DFT results

Within DFT (r2SCAN), K3Dy2TmO6 [C2/m] is found to have an O 2p orbital occupancy per atom of 5.0 and a mean energy of the filled oxygen 2p states measured from the valence band edge of -1.10 eV. CrNi2B4 [Immm] was studied in DFT (r2SCAN), where its Cr 3d orbital occupancy per atom equals 5.0, its centre of gravity of the occupied Cr 3d states with respect to the Fermi energy equals -3.10 eV, its Ni 3d orbital occupancy per atom equals 8.7, its centre of gravity of the occupied Ni 3d states with respect to the Fermi energy equals -3.00 eV, its B 2p orbital occupancy per atom equals 2.7 and its centre of gravity of the occupied B 2p states with respect to the Fermi energy equals -6.06 eV. Within r²SCAN+U, K2Co3(SO4)3(OH)2·2H2O [Cmc21] is found to have a K 3p orbital occupancy per atom of 6.0, a mean energy of the filled potassium 3p states measured from the valence band edge of -12.06 eV, a Co 3d orbital occupancy per atom of 7.2, a mean energy of the filled cobalt 3d states measured from the valence band edge of -2.29 eV, a H 1s orbital occupancy per atom of 0.3 and a mean energy of the filled hydrogen 1s states measured from the valence band edge of -7.45 eV. Pd2SbTe2 [P63/mmc] was studied in r²SCAN+rVV10, where its Te 5s orbital occupancy per atom equals 1.9, its centre of gravity of the occupied Te 5s states with respect to the Fermi energy equals -11.51 eV, its Te 5p orbital occupancy per atom equals 4.1 and its centre of gravity of the occupied Te 5p states with respect to the Fermi energy equals -3.25 eV.